{"formula": "RhPt₇O₁₅Cl(022̄1) surface", "sg": "R3", "xc": "r2SCAN", "surface energy [J/m2]": 1.5}
{"formula": "beta-MoZnO₄", "xc": "r²SCAN+U+rVV10", "D_calc [g/cm3]": 5.79, "formation energy ΔEcp relative to the most competing phases [meV atom⁻¹]": -64, "lab value": "MoZnO4 (P-1): density 4.34 g/cm³"}
{"formula": "NiCsGe₄As₆Te₁₈", "sg": "P3̄m1", "xc": "r²SCAN+rVV10", "dominant facet family's share of the equilibrium crystal shape (ECS) area [%]": 43, "ECS flatness": 3.05, "elongation ratio of the Wulff shape": 1}
{"formula": "cesium niobium oxide (CsNb₃O₈)", "sg": "P2₁/m", "xc": "HSE06", "formation energy per atom [eV per atom]": -2.7}
{"formula": "thorium bismuth selenide (Th₂BiSe)", "sg": "R3̄m", "xc": "r²SCAN+rVV10", "D_calc [g/cm3]": 10.49, "formation energy ΔEcp relative to the most competing phases [meV atom⁻¹]": 21, "cohesive energy (E_coh) [eV per atom]": 5.73, "D(EF) [per eV per atom]": 0.78}
{"formula": "intermetallic Pt₂CuAl(101) surface", "sg": "P4/mmm", "xc": "r2SCAN", "vacuum work function [eV]": 4.7}
{"formula": "AlGaTlKSe₄", "sg": "I222", "xc": "HSE06", "computed bandgap [eV]": 3.4}
{"formula": "intermetallic FeCo₂Sn₃", "sg": "Cmmm", "xc": "PBEsol", "G [GPa]": 62, "E [GPa]": 162}
{"formula": "MoHg₇Mg₇LiSe₈S₈", "sg": "Pm", "xc": "r²SCAN+rVV10", "G [GPa]": 11, "E [GPa]": 32}
{"formula": "L12 Ni₃Ge", "sg": "Pm3̄m", "xc": "r2SCAN", "G [GPa]": 99, "E [GPa]": 257}
{"formula": "copper iodide (CuI)", "sg": "Pnma", "xc": "r2SCAN", "computed bandgap [eV]": 1.8, "lab value": "CuI (F-43m): band gap 3.0 eV (approximate)"}
{"formula": "LiBa2Sr4CuZnSc4O10Te4", "sg": "C222", "xc": "HSE06", "computed SOC-corrected band gap [eV]": 2.68}
{"formula": "iron aluminum silicide (Fe₃AlSi₂)", "sg": "P4/mmm", "xc": "r2SCAN", "volume [Å3/atom]": 11}
{"formula": "Ni9Al2O12", "sg": "C2/m", "xc": "r²SCAN+U", "net magnetization [Bohr magnetons per atom]": 0.0}
{"formula": "silver chromium selenide (AgCrSe₂)", "sg": "R3m", "case": "neutral vacant Ag site (Va_Ag), Ag-rich", "xc": "r²SCAN+rVV10", "E_f [eV]": 0.2}
{"formula": "intermetallic FePd₂Au₂", "sg": "I4/mmm", "xc": "r2SCAN", "remark": "the magnetic order is undecided", "net magnetization [Bohr magnetons per atom]": 0.0}
{"formula": "ScNb4Ge3", "sg": "I4/mcm", "xc": "r2SCAN", "D_calc [g/cm3]": 7.78, "formation energy ΔEcp relative to the most competing phases [meV atom⁻¹]": 117, "cohesive energy (E_coh) [eV per atom]": 5.70, "D(EF) [per eV per atom]": 0.58}
{"formula": "intermetallic Mn₂FePt₅", "sg": "P4/mmm", "xc": "r2SCAN", "computed bandgap [eV]": 0.0}
{"formula": "B2 ScRu", "sg": "Pm-3m", "case": "(310) surface", "xc": "r2SCAN", "surface energy [J/m2]": 2.2}
{"formula": "Ba3ZnO4", "sg": "Cmm2", "xc": "r2SCAN", "net magnetization [Bohr magnetons per atom]": 0.0}
{"formula": "cesium nickel copper phosphide (CsNiCuP₂)", "sg": "I4̄m2", "xc": "r2SCAN", "formation energy per atom [eV per atom]": -0.4}
{"formula": "scandium indium oxide (ScIn₇O₁₂)", "sg": "R3̄", "xc": "r2SCAN", "net magnetization [Bohr magnetons per atom]": 0.0}
{"formula": "LiBO2", "sg": "P21/c", "xc": "r2SCAN", "formation energy per atom [eV per atom]": -2.5, "lab value": "formation enthalpy -1032.2 kJ/mol (298.15 K)"}
{"formula": "LaCu3Al2Ta2O12", "sg": "Pn-3", "xc": "r2SCAN", "formation energy per atom [eV per atom]": -2.6}
{"formula": "BaSrSc8Ru6Sb2", "sg": "P4mm", "xc": "r2SCAN", "volume [Å3/atom]": 22}
{"formula": "ruthenium iridium telluride (Ru₃IrTe₈)", "sg": "P2/m", "xc": "r2SCAN", "net magnetization [Bohr magnetons per atom]": 0.0}
{"formula": "intermetallic Mn₃Ru₅OsSn₃", "sg": "P3m1", "xc": "r2SCAN", "net magnetization [Bohr magnetons per atom]": 0.0}
{"formula": "bismuth gallium oxide (BiGaO₃)", "sg": "I4/m", "xc": "r2SCAN", "bulk modulus K [GPa]": 64}
{"formula": "lithium platinum arsenide (Li₂Pt₃As)", "sg": "R3̄m", "xc": "r2SCAN", "net magnetization [Bohr magnetons per atom]": 0.0}
{"formula": "yttrium rhodium arsenide (YRh₂As)", "sg": "Pnma", "xc": "RPBE", "remark": "−1.01 eV and −0.96 eV on other faces", "ΔE_O (RPBE) [eV]": -0.76}
{"formula": "cesium thorium aluminum silicide (CsTh₆Al₇Si₁₁)", "sg": "P6̄m2", "xc": "r2SCAN", "D_calc [g/cm3]": 6.02, "formation energy ΔEcp relative to the most competing phases [meV atom⁻¹]": 7, "cohesive energy (E_coh) [eV per atom]": 4.97, "D(EF) [per eV per atom]": 0.47}
{"formula": "Na7Li", "sg": "P4/nmm", "xc": "r2SCAN", "volume [Å3/atom]": 36}